{"compound": "LaIrP2", "space_group": "R-3m", "method": "DFT-r2SCAN", "L* value": 73, "CIELAB a*": 2, "CIELAB b*": 1, "CIELAB chroma C*": 2}
{"compound": "La3Sn7", "space_group": "Cmmm", "method": "DFT-r2SCAN", "L* value": 81, "CIELAB a*": 3, "CIELAB b*": 0.00, "CIELAB chroma C*": 3}
{"compound": "Pd₃S", "space_group": "I-4", "method": "DFT-r2SCAN", "L* value": 77, "CIELAB a*": 1, "CIELAB b*": 2, "CIELAB chroma C*": 2}
{"compound": "Ni5AuAl4", "space_group": "P4/mmm", "method": "DFT-r2SCAN", "L* value": 75, "CIELAB a*": 4, "CIELAB b*": 5, "CIELAB chroma C*": 7}
{"compound": "MgAl₅", "space_group": "Amm2", "method": "DFT-r2SCAN", "L* value": 97, "CIELAB a*": 0.00, "CIELAB b*": 0.00, "CIELAB chroma C*": 0.00}
{"compound": "Hf₄C₃S", "space_group": "R-3m", "method": "DFT-r2SCAN", "L* value": 65, "CIELAB a*": 5, "CIELAB b*": 8, "CIELAB chroma C*": 9}
{"compound": "Pd₂SbTe₂", "space_group": "P6₃/mmc", "method": "r2SCAN+rVV10", "L* value": 84, "CIELAB a*": -1, "CIELAB b*": -2, "CIELAB chroma C*": 2}
{"compound": "Zr6IrP2", "space_group": "P-62m", "method": "DFT-r2SCAN", "L* value": 80, "CIELAB a*": -1, "CIELAB b*": 4, "CIELAB chroma C*": 4}